| Compound | Theory | Result |
|---|---|---|
| Fm-3m Na2Te(111) on Fm-3m Rb2Te(111) | r2SCAN+rVV10 with HSE06 band edges | ΔEv (Na2Te relative to Rb2Te) -0.740 eV; ΔEc (Na2Te relative to Rb2Te) -0.541 eV |
| SrO(100) deposited on Ca4Sb2O(001) | r2SCAN+rVV10 with HSE06 band edges | ΔEv (SrO relative to Ca4Sb2O) -3.49 eV; ΔEc (SrO relative to Ca4Sb2O) -0.0784 eV |